{"compound": "reaction Al(CH3)3* → Al(CH3)2* + CH3* on Al-terminated Al3Ta(110) precovered with 3.6 N(CH3)2 per nm²", "system": "supercell area of 1.4 nm²", "method": "rev-vdW-DF2", "remark": "this method missed its lab check on clean surfaces' barriers; the saddle has no imaginary mode on a rigid slab; the layer rearranges into a higher form than its reference, and a lower one may exist; the barrier may be too low, as DFT didn't follow the whole path; the saddle is mainly another motion than the bond's breaking", "transition-state level on the energy profile, with the gas-phase reactant as zero [eV]": 0.32}
{"compound": "the reaction TiF4* → TiF3* + F* on Al-terminated γ-TiAl(110) precovered with 8.8 CH3 per nm²", "system": "1.37 nm² cell", "method": "optB88-vdW//rev-vdW-DF2", "remark": "the same calculation in rev-vdW-DF2 missed its lab check on clean surfaces' barriers; the layer has a lower arrangement that the search missed; the barrier may be too high, as the path starts above the reactants' lowest state; the surface itself rearranges; the layer rearranges into a higher form than its reference, and a lower one may exist; the search may have missed a lower arrangement of the layer; may include a further rebuilding of the surface; the layer is metastable; any barrier to entering the layer is left out", "transition-state level on the energy profile, with the gas-phase reactant as zero [eV]": -0.33}
{"compound": "the reaction MoBr4* → MoBr3* + Br* on Mo(110) precovered with 14.3 Al per nm²", "system": "1.12 nm² cell", "method": "rev-vdW-DF2", "remark": "this method missed its lab check on clean surfaces' barriers", "transition-state level on the energy profile, with the gas-phase reactant as zero [eV]": -3.59}
{"compound": "reaction Ni(Me-amd)2* → Ni(Me-amd)* + Me-amd* on Ni/Si-terminated NiSi(111) precovered with 2.6 Si per nm²", "system": "1.54 nm² cell, Me-amd: N,N'-dimethylacetamidinate", "method": "r2SCAN+rVV10//rev-vdW-DF2", "remark": "the same calculation in rev-vdW-DF2 missed its lab check on clean surfaces' barriers", "transition-state level on the energy profile, with the gas-phase reactant as zero [eV]": -4.43, "transition-state destabilization relative to the clean surface, both energies referenced to the gas (positive = less stable) [eV]": 0.65}
{"compound": "reaction Ir(CH2CHCHCH2)(Cp)* → Ir(cyclo[CCHCHCHCH])(CH2CHCHCH2)* + H* on Ir(111) precovered with 7.4 O per nm²", "system": "supercell area of 1.61 nm²", "method": "RPBE//rev-vdW-DF2", "remark": "any barrier to entering the layer is left out", "transition-state level on the energy profile, with the gas-phase reactant as zero [eV]": 1.00}
{"compound": "CH3CH2OH(ads) → CH2CH2OH(ads) + H(ads) on acetylacetonate-covered Ru(0001) (2.5 ligands/nm²)", "system": "1.59 nm² cell, acac: acetylacetonate", "method": "r2SCAN+rVV10//rev-vdW-DF2", "remark": "the same calculation in rev-vdW-DF2 missed its lab check on clean surfaces' barriers; any barrier to entering the layer is left out", "transition-state level on the energy profile, with the gas-phase reactant as zero [eV]": -0.35}
{"compound": "elementary step SiH3N(CH3)2* → SiH2N(CH3)2* + H* on CoSi(100) (Co/Si termination, PF3 precoverage 4.3 nm⁻²)", "system": "supercell area of 1.17 nm²", "method": "optB88-vdW//rev-vdW-DF2", "remark": "the same calculation in rev-vdW-DF2 missed its lab check on clean surfaces' barriers", "transition-state level on the energy profile, with the gas-phase reactant as zero [eV]": -1.04, "transition-state destabilization relative to the clean surface, both energies referenced to the gas (positive = less stable) [eV]": 0.84}
{"compound": "the reaction H2O2* → 2 OH* on Rh(111) precovered with 2.5 Me-amd per nm²", "system": "1.57 nm² cell, Me-amd: N,N'-dimethylacetamidinate", "method": "r2SCAN+rVV10//rev-vdW-DF2", "remark": "the same calculation in rev-vdW-DF2 missed its lab check on clean surfaces' barriers; any barrier to entering the layer is left out; the slab's lower magnetic state isn't used", "transition-state level on the energy profile, with the gas-phase reactant as zero [eV]": -0.91}
{"compound": "reaction Ti(N(CH3)2)2Cl2* → Ti(N(CH3)2)2Cl* + Cl* on Si-terminated C54-TiSi2(111) precovered with 5.1 I per nm²", "system": "supercell area of 1.36 nm²", "method": "rev-vdW-DF2", "remark": "this method missed its lab check on clean surfaces' barriers; the barrier may be too high, as the path starts above the reactants' lowest state; the layer rearranges into a higher form than its reference, and a lower one may exist; any barrier to entering the layer is left out", "transition-state level on the energy profile, with the gas-phase reactant as zero [eV]": -0.24}
{"compound": "Cl transfer to the surface (WO2Cl2* → WO2Cl* + Cl*) on the Si-terminated (112) slab of tetragonal WSi2 with a preadsorbed O layer of 12.1 atoms nm⁻²", "system": "supercell area of 1.24 nm²", "method": "optB88-vdW//rev-vdW-DF2", "remark": "the same calculation in rev-vdW-DF2 missed its lab check on clean surfaces' barriers; the saddle has no imaginary mode on a rigid slab; the surface itself rearranges; the layer rearranges into a higher form than its reference, and a lower one may exist; may include a further rebuilding of the surface", "transition-state level on the energy profile, with the gas-phase reactant as zero [eV]": -0.13, "transition-state destabilization relative to the clean surface, both energies referenced to the gas (positive = less stable) [eV]": 2.10}
{"compound": "dissociation of adsorbed SiH2I2 into adsorbed SiHI2 and H on the F-covered, Si-terminated TaSi2(10-12) surface (15.7 F nm⁻²)", "system": "supercell area of 1.53 nm²", "method": "r2SCAN+rVV10//rev-vdW-DF2", "remark": "the same calculation in rev-vdW-DF2 missed its lab check on clean surfaces' barriers; the layer has a lower arrangement that the search missed; the surface itself rearranges; the layer rearranges into a lower form than its reference; the search may have missed a lower arrangement of the layer; may include a further rebuilding of the surface", "transition-state level on the energy profile, with the gas-phase reactant as zero [eV]": 0.64}
{"compound": "breakdown of Co(CO)3(NO) already adsorbed on Co/Si-terminated CoSi2(110) into Co(CO)3* and NO*", "method": "rev-vdW-DF2", "remark": "this method missed its lab check; the saddle has no imaginary mode on a rigid slab; it probably has a faster way to split", "transition-state level on the energy profile, with the gas-phase reactant as zero [eV]": -2.38}